RPBE ΔSCF on r²SCAN+rVV10 geometries gives a surface Ir atom (bonded to 9 Ir, and to C and Al of the adsorbate; 0.2 Å above the adsorbate-free surface's top heavy atom) beside the adsorbed product of the step AlHMe2 → AlMe2* + H* on bare (111)-oriented iridium surface (surface concentration Γ = 0.98 nm⁻²) (remark: its lab check passed, but had no case like this; the product may have lower forms) an Ir 4f7/2 core-level binding energy relative to E_F (calibrated against one experimental peak) of 60.57 eV and an Ir 4f7/2 core-level shift with respect to the substrate line of -0.24 eV.